Relaxed structures from a DFT study of these cases:
- O on C's site with added H near the interface of SiO2 on the polar faces of 4H-SiC
- O on C's site near the interface of SiO2 on the polar faces of 4H-SiC

They can include metastable forms and reference structures, such as a clean host or a free molecule. Learned potentials proposed many of the starting structures, and made any amorphous part.

A periodic cell (C90H9O64Si120, net moment 1 μB), relaxed in HSE06:
283
Lattice="11.0972 0 0 -0.4268 11.089 0 -0.8096 0.6209 25.9901" pbc="T T T"
C 4.053 4.645 0.5
C 4.928 1.643 0.644
C 3.163 7.637 0.624
C 7.957 1.054 0.729
C 0.962 5.31 0.719
C 6.15 6.874 0.7
C 8.269 9.038 0.705
C 10.844 0.121 0.768
C 1.878 2.391 0.755
C 10.004 3.06 0.789
C 7.025 3.9 0.775
C 9.178 6.076 0.804
C 0.176 8.299 0.805
C 5.3 9.826 0.779
C 2.312 10.571 0.756
Si 3.62 2.908 1.226
Si 2.745 5.866 1.162
Si 6.591 2.184 1.345
Si 5.73 5.141 1.288
Si 7.848 7.33 1.349
Si 4.87 8.095 1.329
Si 1.889 8.829 1.34
Si 7.029 10.334 1.27
Si 1.452 0.671 1.376
Si 0.596 3.588 1.378
Si 8.729 4.329 1.388
Si -0.232 6.593 1.435
Si 9.976 9.508 1.379
Si 4.029 11.052 1.356
Si 9.626 1.373 1.497
C 3.611 2.911 3.149
C 2.743 5.861 3.108
C 6.59 2.159 3.228
C 0.604 3.618 3.25
C 5.722 5.124 3.185
C 7.87 7.328 3.232
C 4.873 8.081 3.212
C 1.899 8.817 3.226
C 7.03 10.32 3.187
C 4.03 11.043 3.232
C 1.46 0.677 3.252
C 9.597 1.395 3.33
C 8.727 4.367 3.258
C -0.229 6.581 3.287
C 9.994 9.53 3.259
Si 6.167 0.436 3.849
Si 3.177 1.186 3.836
Si 5.306 3.399 3.822
Si 2.323 4.147 3.788
Si 7.43 5.604 3.85
Si 4.441 6.35 3.815
Si 1.49 7.085 3.844
Si 6.587 8.58 3.832
Si 0.205 1.905 3.914
Si 8.296 2.643 3.88
Si 10.435 4.854 3.886
Si 9.575 7.813 3.886
Si 3.601 9.314 3.855
Si 0.613 10.036 3.876
Si 8.72 10.758 3.897
C 6.17 0.422 5.738
C 3.178 1.183 5.731
C 5.307 3.392 5.715
C 2.312 4.161 5.677
C 7.434 5.603 5.742
C 4.448 6.35 5.72
C 1.485 7.091 5.74
C 6.586 8.573 5.733
C 3.604 9.307 5.746
C 0.198 1.907 5.788
C 8.299 2.641 5.756
C 10.428 4.862 5.765
C 9.578 7.817 5.767
C 0.618 10.041 5.769
C 8.72 10.762 5.777
Si 6.589 2.147 6.343
Si 3.575 2.934 6.294
Si 1.483 0.679 6.393
Si 9.578 1.402 6.381
Si 0.629 3.644 6.364
Si 8.717 4.368 6.372
Si 5.724 5.115 6.352
Si 2.751 5.859 6.365
Si -0.223 6.59 6.366
Si 7.86 7.334 6.36
Si 4.882 8.072 6.366
Si 1.905 8.812 6.387
Si 10.009 9.54 6.396
Si 7.012 10.284 6.395
Si 4.034 11.029 6.359
C 3.546 2.958 8.135
C 6.584 2.13 8.224
C 0.631 3.643 8.243
C 5.723 5.108 8.241
C -0.217 6.593 8.243
C 7.861 7.334 8.237
C 1.489 0.68 8.287
C 9.577 1.395 8.254
C 8.717 4.357 8.255
C 2.75 5.861 8.264
C 4.888 8.069 8.262
C 1.914 8.817 8.282
C 10.016 9.543 8.28
C 7.017 10.283 8.292
C 4.04 11.029 8.257
Si 4.816 1.73 8.697
Si 10.036 3.111 8.846
Si 6.977 3.84 8.846
Si 9.159 6.112 8.825
Si 7.876 0.919 8.921
Si 1.907 2.423 8.891
Si 4.017 4.619 8.886
Si 1.049 5.357 8.902
Si 6.165 6.826 8.889
Si 3.189 7.576 8.914
Si 0.206 8.311 8.899
Si 8.304 9.045 8.904
Si 5.313 9.787 8.927
Si 2.355 10.545 8.92
Si -0.652 11.272 8.906
H 4.479 2.082 10.086
C 10.054 3.087 10.706
C 6.946 3.751 10.71
C 9.164 6.092 10.674
C 7.96 0.886 10.834
C 1.892 2.419 10.807
C 4.032 4.639 10.803
C 1.054 5.345 10.809
C 6.185 6.78 10.786
C 3.203 7.571 10.819
C 0.223 8.3 10.788
C 8.326 9.02 10.797
C 5.354 9.704 10.832
C 2.423 10.566 10.821
C -0.613 11.262 10.798
Si 8.72 4.318 11.101
Si 1.523 0.683 11.41
O 5.37 1.18 11.443
Si 5.77 5.046 11.396
Si -0.249 6.558 11.391
Si 7.895 7.276 11.388
Si 1.932 8.812 11.425
Si 10.041 9.536 11.395
Si 7.057 10.247 11.445
Si 9.648 1.408 11.457
Si 0.604 3.63 11.455
Si 2.758 5.85 11.456
Si 4.923 8.002 11.469
Si 6.743 2.072 11.591
Si 3.458 3.053 11.607
Si 4.123 10.858 11.616
C 8.745 4.317 12.826
C 1.504 0.675 13.268
C 5.826 5.059 13.279
C -0.272 6.527 13.289
C 7.915 7.253 13.282
C 1.893 8.787 13.299
C 10.036 9.549 13.264
C 7.039 10.261 13.335
C 9.615 1.44 13.438
C 0.572 3.62 13.406
C 2.792 5.854 13.361
C 4.931 8.026 13.416
C 6.691 2.167 13.489
C 3.583 2.926 13.53
C 4.03 10.91 13.501
Si 10.211 4.792 13.839
Si 7.653 5.423 13.798
Si 9.609 7.805 13.844
Si 8.404 2.878 13.931
Si 4.561 6.276 13.932
Si 1.43 7.064 13.896
Si 0.636 10.041 13.885
Si 8.751 10.762 13.934
Si 6.195 0.397 14.019
Si 3.181 1.125 13.987
Si 0.249 1.867 13.997
Si 5.376 3.4 13.993
Si 6.677 8.504 13.962
Si 2.242 4.199 14.065
Si 3.561 9.169 14.083
C 8.766 4.423 15.146
H 1.27 7.137 15.344
O 9.552 7.931 15.474
O 0.683 10.211 15.529
O 6.089 0.379 15.632
O 2.964 1.021 15.616
O 5.528 3.622 15.621
O 4.779 6.14 15.562
O 7.003 8.541 15.592
O 8.75 10.494 15.563
O 0.444 1.654 15.657
O 1.933 4.515 15.672
O 3.315 8.879 15.687
Si 8.496 8.985 16.127
Si 1.537 0.537 16.229
H 8.767 4.483 16.23
Si 5.165 4.901 16.54
H 10.407 1.775 17.095
Si 2.369 5.119 17.114
O 2.42 6.732 17.143
Si 6.225 0.727 17.185
Si 3.065 8.218 17.155
O 7.454 1.758 17.34
O 3.849 4.542 17.402
O 6.238 5.277 17.681
O 8.742 8.926 17.696
O 4.89 1.454 17.759
O 4.525 8.169 17.832
O 1.222 11.484 17.828
O 6.061 10.396 17.927
O 10.025 1.554 17.953
O 2.074 9.088 18.091
O 1.486 4.558 18.346
Si 8.611 2.155 18.392
O 8.705 3.776 18.511
O 8.938 6.471 18.721
Si 5.564 9.051 18.682
Si 8.382 7.977 18.947
Si 1.471 10.317 18.952
O 6.774 8.058 19.074
Si 4.547 2.203 19.158
O 2.985 2.586 19.297
Si 5.863 5.027 19.276
O 5.467 3.475 19.436
Si 8.686 5.063 19.494
Si 1.877 3.688 19.668
O 0.057 10.026 19.662
O 8.18 1.46 19.787
H 4.816 5.92 19.762
O 4.839 9.525 20.03
O 7.214 5.213 20.147
O 0.527 2.982 20.215
O 2.499 10.658 20.177
O 4.962 1.143 20.293
O 9.047 8.589 20.269
O 9.784 4.838 20.649
Si 4.046 10.753 20.69
Si 10.085 9.689 20.822
O 2.428 4.646 20.883
Si 8.669 1.161 21.288
Si -0.518 3.589 21.305
O 9.238 10.972 21.321
O 9.534 2.456 21.75
O 1.048 6.694 21.758
O -0.237 9.016 22.074
O 7.341 0.934 22.206
Si 1.648 5.245 22.177
O 4.507 10.681 22.241
O 0.408 4.218 22.497
Si 0.194 7.634 22.76
Si 5.618 11.535 23.07
O 9.967 6.796 23.213
O 2.529 5.506 23.507
O 5.222 1.584 23.835
O 1.145 7.92 24.043
O 8.822 4.47 24.116
O 4.114 3.712 24.23
O 9.752 2.042 24.333
O 5.071 6.007 24.313
O 3.93 8.198 24.275
O 6.67 8.261 24.289
O 2.369 10.126 24.334
O 8.706 10.387 24.349
O 6.162 10.667 24.307
O -0.007 11.263 24.34
O 2.624 1.592 24.368
Si 9.582 5.885 24.481
Si 3.676 5.186 24.607
Si 4.075 2.215 24.751
Si 5.312 7.528 24.824
Si 2.434 8.574 24.766
Si 7.31 9.684 24.842
Si 1.493 11.334 24.905
Si 9.626 11.639 24.898
Si 8.788 3.131 25.058
O 7.44 2.151 25.344
O -0.107 5.676 25.299
O 8.545 6.772 25.363
H 0.985 3.018 25.651
H 6.247 4.509 25.671
H -0.656 8.875 25.701
H 4.462 10.455 25.677

A periodic cell (C90H9O64Si120, charge -1), relaxed in HSE06:
283
Lattice="11.0972 0 0 -0.4268 11.089 0 -0.8096 0.6209 25.9901" pbc="T T T"
C 4.058 4.642 0.494
C 4.933 1.64 0.64
C 3.167 7.633 0.62
C 7.962 1.051 0.726
C 1.883 2.387 0.75
C 0.967 5.306 0.716
C 6.155 6.87 0.695
C 8.273 9.035 0.7
C 10.848 0.117 0.763
C 10.009 3.057 0.784
C 7.03 3.896 0.77
C 9.182 6.073 0.8
C 0.18 8.295 0.8
C 5.305 9.822 0.775
C 2.316 10.567 0.752
Si 3.624 2.904 1.224
Si 2.749 5.862 1.163
Si 6.597 2.181 1.344
Si 5.735 5.137 1.286
Si 7.852 7.326 1.349
Si 4.875 8.092 1.329
Si 1.893 8.825 1.339
Si 7.034 10.331 1.27
Si 1.457 0.667 1.375
Si 0.601 3.584 1.378
Si 8.734 4.326 1.387
Si -0.228 6.59 1.434
Si 9.98 9.505 1.379
Si 4.034 11.048 1.354
Si 9.631 1.369 1.496
C 3.616 2.908 3.143
C 2.749 5.857 3.104
C 1.465 0.673 3.247
C 6.596 2.156 3.223
C 0.609 3.614 3.245
C 5.727 5.121 3.18
C 7.874 7.325 3.227
C 4.878 8.077 3.208
C 1.903 8.812 3.221
C 7.036 10.316 3.183
C 4.035 11.039 3.226
C 9.602 1.391 3.325
C 8.733 4.364 3.253
C -0.224 6.578 3.283
C 9.998 9.527 3.254
Si 6.173 0.432 3.849
Si 3.182 1.182 3.835
Si 5.311 3.396 3.821
Si 2.328 4.144 3.789
Si 4.447 6.347 3.817
Si 1.495 7.081 3.846
Si 6.591 8.577 3.834
Si 0.21 1.901 3.915
Si 8.302 2.64 3.88
Si 10.44 4.851 3.888
Si 7.436 5.6 3.85
Si 9.579 7.81 3.887
Si 3.605 9.309 3.855
Si 0.618 10.031 3.876
Si 8.725 10.756 3.899
C 6.175 0.419 5.732
C 3.183 1.179 5.723
C 5.313 3.389 5.708
C 2.317 4.158 5.671
C 7.442 5.601 5.737
C 4.454 6.347 5.718
C 1.491 7.087 5.737
C 6.59 8.57 5.731
C 3.607 9.302 5.74
C 0.204 1.903 5.785
C 8.307 2.639 5.75
C 10.435 4.858 5.762
C 9.582 7.815 5.762
C 0.623 10.034 5.763
C 8.725 10.76 5.775
Si 6.598 2.146 6.34
Si 3.58 2.931 6.294
Si 1.487 0.672 6.393
Si 9.584 1.402 6.388
Si 0.636 3.641 6.371
Si 8.724 4.365 6.377
Si 5.731 5.112 6.354
Si 2.757 5.855 6.373
Si -0.219 6.588 6.368
Si 7.864 7.331 6.364
Si 4.885 8.069 6.373
Si 1.909 8.807 6.392
Si 10.013 9.537 6.399
Si 7.017 10.283 6.398
Si 4.037 11.023 6.356
C 3.552 2.953 8.126
C 6.595 2.131 8.208
C 0.642 3.638 8.242
C 5.732 5.106 8.234
C -0.214 6.592 8.234
C 7.864 7.333 8.235
C 4.042 11.022 8.241
C 1.492 0.671 8.275
C 9.582 1.396 8.256
C 8.725 4.355 8.254
C 2.757 5.854 8.263
C 4.891 8.068 8.264
C 1.918 8.811 8.282
C 10.019 9.541 8.278
C 7.02 10.283 8.29
Si 4.826 1.725 8.678
Si 9.165 6.111 8.829
Si 7.878 0.923 8.923
Si 1.919 2.41 8.895
Si 10.049 3.111 8.865
Si 6.984 3.839 8.851
Si 4.028 4.608 8.896
Si 1.052 5.357 8.906
Si 6.167 6.823 8.894
Si 3.191 7.567 8.931
Si 0.209 8.308 8.902
Si 8.306 9.044 8.906
Si 5.313 9.79 8.929
Si 2.359 10.541 8.924
Si -0.647 11.272 8.911
H 4.554 2.027 10.053
C 10.079 3.097 10.716
C 6.959 3.757 10.713
C 9.162 6.096 10.675
C 7.939 0.896 10.836
C 1.905 2.37 10.775
C 4.071 4.627 10.784
C 1.042 5.366 10.79
C 6.184 6.79 10.788
C 3.2 7.554 10.827
C 0.221 8.304 10.789
C 8.324 9.024 10.796
C 5.347 9.732 10.834
C 2.421 10.558 10.824
C -0.62 11.264 10.8
Si 8.738 4.314 11.108
Si 1.525 0.679 11.412
Si 5.773 5.047 11.398
Si -0.246 6.558 11.391
Si 7.894 7.278 11.389
Si 1.939 8.8 11.426
Si 10.04 9.54 11.396
Si 7.056 10.254 11.444
O 5.284 1.268 11.508
Si 9.648 1.428 11.458
Si 0.69 3.647 11.499
Si 2.748 5.786 11.497
Si 4.911 8.009 11.469
Si 6.718 2.084 11.599
Si 4.113 10.892 11.622
Si 3.17 3.317 11.776
C 8.745 4.324 12.833
C 1.509 0.682 13.276
C 5.823 5.06 13.284
C -0.268 6.529 13.293
C 7.916 7.257 13.282
C 1.892 8.794 13.3
C 10.035 9.551 13.264
C 7.042 10.266 13.334
C 9.616 1.441 13.44
C 0.539 3.62 13.445
C 2.806 5.904 13.404
C 4.94 8.033 13.415
C 6.706 2.169 13.498
C 4.034 10.902 13.508
C 3.63 2.891 13.582
Si 7.646 5.425 13.799
Si 9.613 7.805 13.842
Si 8.411 2.884 13.933
Si 10.206 4.793 13.853
Si 4.564 6.288 13.942
Si 1.433 7.077 13.914
Si 0.638 10.045 13.882
Si 8.752 10.768 13.929
Si 6.196 0.403 14.015
Si 3.196 1.122 14.004
Si 0.245 1.874 14.006
Si 5.388 3.393 14.008
Si 2.25 4.201 13.982
Si 6.678 8.51 13.956
Si 3.564 9.166 14.077
C 8.751 4.436 15.152
H 1.232 7.173 15.358
O 9.549 7.934 15.475
O 0.674 10.196 15.531
O 6.096 0.375 15.634
O 2.964 0.99 15.634
O 5.569 3.634 15.637
O 1.952 4.514 15.642
O 4.813 6.157 15.575
O 7.001 8.549 15.591
O 8.75 10.5 15.563
O 0.436 1.638 15.671
O 3.321 8.88 15.687
Si 8.495 8.989 16.119
Si 1.531 0.521 16.227
H 8.743 4.498 16.235
Si 5.182 4.91 16.542
H 10.415 1.762 17.089
Si 2.379 5.106 17.074
O 2.432 6.723 17.14
Si 3.069 8.208 17.145
Si 6.228 0.73 17.18
O 7.457 1.759 17.343
O 3.862 4.544 17.401
O 6.243 5.286 17.701
O 8.739 8.93 17.693
O 4.896 1.461 17.76
O 4.526 8.171 17.834
O 1.214 11.47 17.833
O 6.06 10.403 17.936
O 10.032 1.564 17.954
O 2.079 9.074 18.095
O 1.495 4.553 18.322
Si 8.616 2.156 18.388
O 8.703 3.777 18.523
O 8.934 6.472 18.726
Si 5.563 9.053 18.679
Si 8.38 7.981 18.941
Si 1.474 10.305 18.947
O 6.773 8.062 19.078
Si 4.548 2.207 19.155
O 2.985 2.583 19.297
Si 5.859 5.031 19.286
O 5.464 3.478 19.453
Si 8.68 5.066 19.499
Si 1.879 3.695 19.644
O 0.063 10.012 19.668
O 8.187 1.458 19.785
H 4.815 5.923 19.781
O 4.843 9.524 20.034
O 0.528 2.994 20.201
O 7.212 5.215 20.162
O 2.5 10.652 20.177
O 4.959 1.143 20.292
O 9.044 8.59 20.268
O 9.781 4.845 20.654
Si 4.047 10.753 20.685
Si 10.086 9.684 20.82
O 2.429 4.651 20.867
Si 8.677 1.161 21.284
Si -0.514 3.593 21.295
O 9.245 10.971 21.323
O 9.544 2.455 21.745
O 1.051 6.695 21.754
O -0.242 9.012 22.078
O 7.349 0.936 22.204
Si 1.655 5.244 22.164
O 4.51 10.684 22.238
O 0.415 4.218 22.489
Si 0.196 7.63 22.759
Si 5.623 11.535 23.064
O 9.971 6.79 23.21
O 2.537 5.504 23.495
O 5.23 1.585 23.832
O 1.15 7.914 24.041
O 8.828 4.464 24.111
O 4.114 3.708 24.225
O 9.758 2.038 24.329
O 5.075 6.004 24.307
O 3.933 8.193 24.27
O 6.672 8.259 24.284
O 2.371 10.12 24.329
O 8.71 10.384 24.344
O 6.167 10.665 24.299
O -0.003 11.26 24.335
O 2.631 1.585 24.363
Si 9.586 5.879 24.479
Si 3.679 5.183 24.602
Si 4.08 2.212 24.749
Si 5.316 7.525 24.821
Si 2.438 8.569 24.765
Si 7.314 9.682 24.84
Si 1.497 11.329 24.903
Si 9.631 11.635 24.895
Si 8.794 3.126 25.056
O 7.446 2.146 25.339
O -0.103 5.674 25.296
O 8.548 6.766 25.357
H 0.989 3.015 25.646
H 6.253 4.505 25.666
H -0.652 8.871 25.697
H 4.469 10.451 25.673

A periodic cell (C90H9O64Si120, charge -1), relaxed in HSE06:
283
Lattice="11.0972 0 0 -0.4268 11.089 0 -0.8096 0.6209 25.9901" pbc="T T T"
C 4.061 4.624 0.506
C 4.936 1.624 0.645
C 3.168 7.612 0.626
C 7.967 1.036 0.729
C 0.97 5.289 0.725
C 6.158 6.851 0.698
C 8.274 9.02 0.698
C 10.852 0.101 0.766
C 1.888 2.37 0.76
C 10.017 3.041 0.793
C 7.035 3.88 0.775
C 9.185 6.057 0.803
C 0.18 8.277 0.801
C 5.307 9.805 0.775
C 2.318 10.549 0.758
Si 3.628 2.887 1.235
Si 2.752 5.84 1.175
Si 6.6 2.165 1.349
Si 5.739 5.118 1.294
Si 7.855 7.311 1.35
Si 4.879 8.073 1.328
Si 1.892 8.806 1.341
Si 7.036 10.315 1.271
Si 1.46 0.65 1.383
Si 0.609 3.568 1.392
Si 8.739 4.31 1.392
Si -0.226 6.573 1.439
Si 9.981 9.488 1.379
Si 4.036 11.031 1.358
Si 9.635 1.353 1.5
C 2.751 5.829 3.12
C 6.597 2.14 3.228
C 3.623 2.886 3.154
C 5.73 5.1 3.188
C 7.877 7.308 3.228
C 4.881 8.056 3.204
C 1.901 8.79 3.22
C 7.037 10.3 3.182
C 4.035 11.021 3.231
C 1.468 0.656 3.256
C 9.605 1.375 3.329
C 0.622 3.596 3.264
C 8.738 4.347 3.258
C -0.223 6.559 3.287
C 9.999 9.509 3.256
Si 6.174 0.415 3.849
Si 3.184 1.167 3.848
Si 5.311 3.376 3.836
Si 2.345 4.111 3.824
Si 4.449 6.327 3.82
Si 1.497 7.056 3.848
Si 6.592 8.56 3.833
Si 3.605 9.284 3.845
Si 0.211 1.883 3.924
Si 8.304 2.622 3.884
Si 10.447 4.832 3.894
Si 7.439 5.584 3.854
Si 9.582 7.793 3.89
Si 0.619 10.014 3.879
Si 8.726 10.739 3.901
C 6.17 0.402 5.729
C 3.183 1.158 5.739
C 5.317 3.369 5.727
C 2.349 4.107 5.731
C 7.444 5.586 5.74
C 4.455 6.326 5.716
C 1.493 7.053 5.736
C 6.59 8.556 5.728
C 3.602 9.267 5.72
C 0.199 1.885 5.792
C 8.306 2.623 5.753
C 10.446 4.836 5.766
C 9.585 7.797 5.766
C 0.622 10.018 5.767
C 8.722 10.745 5.776
Si 6.598 2.128 6.346
Si 4.028 10.983 6.329
Si 1.482 0.66 6.404
Si 9.576 1.385 6.394
Si 3.622 2.875 6.383
Si 0.644 3.615 6.387
Si 8.73 4.351 6.373
Si 5.73 5.099 6.359
Si 2.765 5.827 6.384
Si -0.216 6.566 6.372
Si 7.864 7.319 6.364
Si 4.884 8.049 6.364
Si 1.905 8.777 6.377
Si 10.01 9.524 6.401
Si 7.012 10.27 6.399
C 6.593 2.123 8.211
C 8.732 4.348 8.242
C 5.726 5.104 8.234
C -0.213 6.573 8.24
C 7.862 7.331 8.233
C 4.015 10.951 8.184
C 1.48 0.67 8.285
C 9.568 1.387 8.262
C 3.645 2.853 8.291
C 0.657 3.618 8.256
C 2.764 5.821 8.271
C 4.885 8.044 8.252
C 1.903 8.774 8.256
C 10.01 9.535 8.277
C 7.006 10.282 8.287
Si 4.916 1.549 8.763
Si 6.987 3.852 8.831
Si 9.161 6.109 8.826
Si 7.857 0.925 8.947
Si 10.047 3.1 8.856
Si 4.043 4.594 8.942
Si 1.056 5.339 8.913
Si 6.164 6.822 8.892
Si 3.188 7.55 8.915
Si 0.195 8.295 8.897
Si 8.293 9.05 8.907
Si 5.301 9.763 8.92
Si 2.322 10.502 8.881
Si -0.665 11.271 8.916
Si 1.935 2.399 8.952
O 5.136 1.148 10.364
C 10.065 3.102 10.71
C 6.975 3.869 10.67
C 9.161 6.126 10.67
C 1.979 2.452 10.836
C 4.035 4.66 10.826
C 1.051 5.355 10.813
C 6.173 6.839 10.782
C 3.187 7.576 10.814
C 0.192 8.305 10.781
C 8.292 9.068 10.793
C 5.29 9.763 10.825
C 2.313 10.518 10.756
C -0.671 11.302 10.799
C 7.803 0.982 10.861
Si 8.73 4.351 11.092
Si 1.503 0.716 11.396
Si 5.763 5.104 11.391
Si -0.257 6.569 11.39
Si 7.884 7.314 11.381
Si 1.899 8.809 11.403
Si 10.016 9.565 11.387
Si 6.995 10.308 11.436
Si 9.552 1.446 11.459
Si 6.416 2.29 11.543
Si 0.641 3.625 11.453
Si 2.761 5.853 11.454
Si 4.901 8.057 11.46
Si 3.978 11.014 11.453
Si 3.767 2.938 11.694
H 3.644 1.311 11.935
C 8.741 4.337 12.816
C 1.497 0.689 13.254
C 5.826 5.083 13.278
C -0.275 6.544 13.288
C 7.911 7.276 13.274
C 1.894 8.814 13.279
C 10.028 9.567 13.255
C 7.034 10.281 13.328
C 9.6 1.461 13.431
C 0.572 3.64 13.406
C 2.781 5.875 13.364
C 4.929 8.047 13.399
C 4.071 10.962 13.414
C 6.651 2.181 13.48
C 3.567 2.99 13.634
Si 10.204 4.802 13.832
Si 7.648 5.442 13.789
Si 9.605 7.823 13.832
Si 3.194 1.159 13.942
Si 8.374 2.885 13.896
Si 4.556 6.298 13.919
Si 1.43 7.094 13.886
Si 6.672 8.529 13.947
Si 0.632 10.06 13.867
Si 8.742 10.783 13.92
Si 6.195 0.423 13.992
Si 0.245 1.883 13.977
Si 5.36 3.425 14.014
Si 3.583 9.218 14.024
Si 2.232 4.225 14.087
C 8.754 4.438 15.132
H 1.265 7.184 15.333
O 9.546 7.948 15.466
O 0.658 10.211 15.518
O 6.067 0.399 15.614
O 2.976 0.969 15.582
O 0.451 1.666 15.643
O 5.592 3.683 15.643
O 4.772 6.183 15.557
O 6.995 8.559 15.584
O 3.33 8.937 15.645
O 8.741 10.515 15.554
O 1.897 4.564 15.688
Si 8.49 9.004 16.108
Si 1.542 0.537 16.195
H 8.749 4.495 16.216
Si 5.176 4.952 16.536
H 10.41 1.783 17.068
Si 2.374 5.171 17.108
O 2.434 6.782 17.128
Si 3.082 8.268 17.106
Si 6.22 0.756 17.156
O 7.45 1.783 17.329
O 3.851 4.581 17.389
O 4.888 1.482 17.748
O 6.225 5.35 17.699
O 8.738 8.944 17.682
O 4.539 8.211 17.796
O 1.211 11.507 17.806
O 10.029 1.594 17.936
O 6.07 10.435 17.918
O 2.099 9.128 18.067
Si 8.609 2.174 18.375
O 1.502 4.625 18.362
O 8.688 3.795 18.523
O 8.928 6.489 18.723
Si 5.568 9.087 18.657
Si 8.377 8 18.932
Si 1.477 10.347 18.924
Si 4.547 2.236 19.14
O 6.771 8.093 19.074
O 2.983 2.615 19.281
Si 5.85 5.068 19.281
O 5.462 3.511 19.425
Si 8.671 5.085 19.497
Si 1.884 3.722 19.659
O 0.073 10.034 19.654
O 8.193 1.466 19.773
H 4.802 5.948 19.791
O 4.834 9.558 20.005
O 0.527 3.02 20.198
O 7.202 5.243 20.159
O 2.499 10.697 20.159
O 4.961 1.181 20.285
O 9.051 8.608 20.255
O 9.77 4.859 20.655
Si 4.046 10.787 20.667
Si -1.001 9.697 20.807
O 2.442 4.649 20.897
Si 8.681 1.169 21.273
Si -0.521 3.608 21.293
O 9.256 10.984 21.315
O 9.541 2.466 21.74
O 1.056 6.696 21.761
O -0.238 9.012 22.064
O 7.353 0.94 22.196
Si 1.653 5.246 22.183
O 4.509 10.703 22.22
O 0.405 4.226 22.494
Si 0.194 7.634 22.757
Si 5.628 11.535 23.057
O 9.973 6.789 23.216
O 2.527 5.503 23.52
O 5.239 1.579 23.841
O 1.143 7.918 24.043
O 8.838 4.452 24.118
O 4.102 3.694 24.227
O 9.767 2.025 24.331
O 5.075 5.984 24.313
O 3.933 8.173 24.275
O 6.672 8.243 24.287
O 2.382 10.106 24.34
O 8.712 10.371 24.345
O 6.17 10.649 24.282
O 0.002 11.241 24.34
O 2.635 1.567 24.367
Si 9.594 5.87 24.483
Si 3.677 5.169 24.614
Si 4.082 2.199 24.754
Si 5.317 7.506 24.825
Si 2.439 8.553 24.77
Si 7.313 9.669 24.836
Si 1.501 11.312 24.909
Si 9.635 11.62 24.898
Si 8.805 3.113 25.062
O 7.457 2.133 25.344
O -0.097 5.663 25.302
O 8.55 6.752 25.361
H 0.994 3.001 25.657
H 6.258 4.491 25.671
H -0.654 8.852 25.697
H 4.469 10.437 25.674
